DFT results

r2SCAN meta-GGA run on amorphous InGaZnO4, In atom (bonded to 5 O at 2.06 to 2.17 Å), defect-free, quenched sample 4 (remark: such values missed their lab check, which had only other elements; a learned potential made the glass) finished: ¹¹⁵In nuclear quadrupole coupling constant (C_Q) = -126 MHz, EFG asymmetry parameter η = 0.35
transition-state theory on r2SCAN+rVV10 run on amorphous HfO₂ surface with an OH density of 6.7 nm⁻², reaction OH* + tBuCOOH → O2CtBu* + H2O (tBuCOOH = pivalic acid), at a gas pressure of 10 Pa, in a 1.19 nm² simulation cell (remark: this method missed its lab check on sticking probabilities; an upper limit; no saddle was found; one patch of a glass that a learned potential made; with estimated vibrations) finished: log10 of the fraction of impinging molecules that react at 250 °C = 0.0
PBEsol ΔSCF on r2SCAN+rVV10 geometries run on bare α-Al2O3(0001), Si atom (in SiH3; bonded to 3 H, and to O of the surface) of reacted SiH3Cl (split into SiH3 (on O) and Cl (on Al)), coverage 0.73 per nm² (remark: not checked against measurements; other products may be lower) finished: shift in Si 2p3/2 binding energy from that of Si bonded to 3 H and Cl in SiH₃Cl vapor = -1.63 eV
HSE06 + Boltzmann transport with a constant mean free path run on Ni₆Si₂B [P-62m], cell and coordinates from the r²SCAN meta-GGA (remark: not checked against measurements) finished: three-axis average of the transverse orbital MR at a field-mean free path product of 100 T nm = 1.1 %, three-axis average of the transverse orbital MR at a field-mean free path product of 1000 T nm = 36 %, relative resistivity change from orbital motion in a longitudinal magnetic field, averaged over three axes at Bℓ = 100 T nm = 0.45 %, relative resistivity change from orbital motion in a longitudinal magnetic field, averaged over three axes at Bℓ = 1000 T nm = 12 %
HSE06-D3(BJ)//r2SCAN+rVV10 run on amorphous Si₃N₄ with surface densities of 4.3 NH₂ and 4.3 NH per nm², reaction [C4H10N]H* + Ru(EtCp)2 → [C4H10N]Ru(EtCp)* + EtCpH (Ru(EtCp)2 = bis(ethylcyclopentadienyl)ruthenium) at a full inhibitor layer of butylamine (bound by BuNH2 → C4H11N*; 1.7 per nm²), lateral cell area: 1.16 nm² (remark: not checked against measurements; a spectator ligand has slipped on or left its metal; an unconfirmed saddle; its edge-sharing tetrahedra may be unusually reactive; one patch of a glass that a learned potential made; other bonds change too; the slab has a lower form) finished: ETS relative to the separated reactants = 2.67 eV, activation energy from the adsorbed state = 3.78 eV
r2SCAN + Landauer transport run on the (41-51) twin boundary in hcp Ru (remark: this method missed its lab check) finished: area-specific resistance = 0.759 fΩ m², average probability of electron reflection = 52.6 %, ballistic Landauer conductance per unit area = 0.6931 ×10¹⁵ S/m²
HSE06 hybrid DFT run on α-quartz silicon dioxide, B_{Si}–V_{O} complex, ground-state configuration in each charge state (remark: the supercell may bias an open shell's anisotropy; not checked against measurements) finished: lowest principal elastic dipole moment at charge 0 (positive sign: defect expands the lattice) = -3.3 eV, intermediate principal elastic dipole component, charge 0 (sign convention: positive = expansive) = -3.1 eV, largest principal value of the elastic dipole tensor in charge state 0 (positive for lattice expansion) = 1.0 eV
rev-vdW-DF2//r2SCAN+rVV10 run on clean Si(111)-2×2 with adatoms, reaction SiH3CH3(g) → SiH3* + CH3* (dissociative adsorption; SiH3 goes to the Si rest atom and CH3 to the Si adatom) at an adatom and the nearest rest atom (bare Si and bare Si), periodic cell with a 1.54 nm² cross section (remark: r2SCAN+rVV10 missed its lab check on barriers) finished: energy barrier relative to the adsorbed reactants = 1.16 eV, TS energy relative to isolated reactants = 0.78 eV, activation barrier for the reverse reaction = 2.63 eV, effective activation barrier E_eff (maximum height of any state above any preceding state) = 1.16 eV
HSE06 hybrid DFT run on an O vacancy holding one H in amorphous In-Ga-Zn oxide (In:Ga:Zn = 5:1:6), mean over sites (remark: a learned potential made the glass; not checked against measurements) finished: energy of reaction per H for incorporation of H from H₂ gas into the vacancy, q = 0 before and +1 after filling, EF at CBM (negative = exothermic) = -0.50 eV, energy of reaction per H for incorporation of H from H₂ gas into the vacancy, q = +2 before and +1 after filling, EF at CBM (negative = exothermic) = -0.21 eV
DFT (PBEsol) run on TaN [P-6m2], randomly placed Ta vacancies, 5.9 per 100 lattice sites, or 12% of the Ta sites finished: DOS at EF = 0.21 states/(eV atom)
ωB97M-V//ωB97X-D3(BJ) run on electron-induced dipolar dissociation of gaseous Cl₂O into Cl⁻ and ClO⁺ (remark: not checked against measurements) finished: thermochemical threshold Eth(0 K) = 8.68 eV
rev-vdW-DF2 run on H2 adsorbed on Mo(110), with half a layer of O in threefold hollows (2×1), coverage 0.89 per nm², intact finished: shortest interfacial H-Mo bond, adsorbate H to substrate Mo = 1.96 angstrom